K2BaCr2O8 (R-3m): calculated and measured properties

Density
- calculated, r2SCAN: 3.68 g/cm³
- expt.: 3.63 g/cm³
- expt.: 3.65 g/cm³ (from specific gravity)